[r²SCAN] Al₄InAs₃Sb₂ in Cm, monoclinic, (010) surface, 6.3 Å film: electron affinity χ = 4.82 eV
[PBEsol] Cd₃Mg₂SSe₄ in R3m, rhombohedral, (112̄0) surface, 4.2 Å film: electron affinity χ = 3.66 eV
[HISS] Pb₅S₂SeTe₂ in C2/m, monoclinic, (010) surface, 6.5 Å film: electron affinity χ = 4.13 eV
[TASK] orthorhombic PbCl₂, (100) surface, 7.7 Å film: electron affinity χ = 1.85 eV
[vdW-DF3-opt2] MoW₂S₄Te₂, nanosheet (remark: doubtful): electron affinity χ = 3.63 eV
[HSE03] InGa3N2As2 in P3m1, (11-20) surface, 5.4 Å film: electron affinity χ = 4.24 eV
[PBEsol] In₂CuAsTe₂ in I4̄m2, tetragonal, (100) surface, 4.4 Å film: electron affinity χ = 4.01 eV
[vdW-DF-cx] ZnCd₄S₃Se₂ in Cm, monoclinic, (010) surface, 4.1 Å film: electron affinity χ = 3.56 eV
[HSE06] AlIn₄As₅ in I4̄, tetragonal, (100) surface, 9.5 Å film: electron affinity χ = 3.57 eV
[PBEsol+D3(BJ)] As₄S₃Te₃, nanosheet (remark: doubtful): electron affinity χ = 5.04 eV
[WC] ZrI₂, nanosheet: electron affinity χ = 3.49 eV
[TASK] GaCuBeSe₃ in Cm, monoclinic, (010) surface, 5.7 Å film: electron affinity χ = 3.71 eV
[HSE12s] NiSrF₄, (010) thin film, about 7 Å thick (on the ordered crystal's own axes), with Cl for the outermost F: electron affinity χ = 2.63 eV
[HSE06] In₂Ba₃O₄S₂ in I4/mmm, tetragonal, (101) surface, 4.2 Å film: electron affinity χ = 3.37 eV
[optB88-vdW] Ga₃In₂P₅ in I4̄m2, tetragonal, (100) surface, 4.0 Å film: electron affinity χ = 4.01 eV
[LDA] Ge₈S₃Se₃Te₂ in Cm, monoclinic, nanosheet, 2 layers (remark: doubtful): electron affinity χ = 3.89 eV
[HSEsol] Ra₂TeH₂ in I4/mmm, tetragonal, (101) surface, 4.2 Å film: electron affinity χ = 1.02 eV
[r2SCAN+rVV10] GaBiO₃ in P2₁/c, monoclinic, (001) surface, 7.5 Å film: electron affinity χ = 2.52 eV
[HISS] Zn₂Hg₂CdTe₅ in I4̄m2, tetragonal, (100) surface, 6.7 Å film: electron affinity χ = 3.69 eV
[r²SCAN] PbNiTh in F4̄3m, cubic, (110) surface, 9.3 Å film: electron affinity χ = 3.33 eV
[SCAN+rVV10] Ga₃PAs₂ in C222₁, orthorhombic, (110) surface, 15.9 Å film: electron affinity χ = 3.98 eV
[HLE16] UO3 in P212121, (100) surface, 13.0 Å film: electron affinity χ = 7.55 eV
[HISS] Ga₂BN₂P in Imm2, orthorhombic, (100) surface, 9.6 Å film: electron affinity χ = 3.23 eV
[HSE06] AlLaO₃ in C2/c, monoclinic, (010) surface, 9.8 Å film: electron affinity χ = 1.94 eV
[r2SCAN+D3(BJ)-ATM] Al₂Ga₃InAs₆ in C2, monoclinic, (100) surface, 18.2 Å film: electron affinity χ = 4.07 eV
[r²SCAN] CmCl₃ in P6₃/m, hexagonal, (101̄0) surface, 12.7 Å film: electron affinity χ = 4.44 eV
[r2SCAN+D4] In₅P₂As₃ in I4̄m2, tetragonal, (100) surface, 8.5 Å film: electron affinity χ = 3.92 eV
[HISS] SnSr₂O₄ in Cmce, orthorhombic, (110) surface, 13.0 Å film: electron affinity χ = 2.05 eV
[MS2] InScSe₂ in R3̄m, rhombohedral, (112̄0) surface, 5.8 Å film: electron affinity χ = 3.77 eV
[HSE06+D3(BJ)] alpha-ZrNCl in Pmmn, sheet, 2 layers: electron affinity χ = 4.26 eV
[r²SCAN] AlInPSb in P3m1, trigonal, (112̄0) surface, 8.5 Å film: electron affinity χ = 3.78 eV
[r²SCAN] CdPb₂S₃ in Imm2, orthorhombic, (100) surface, 10.6 Å film: electron affinity χ = 4.07 eV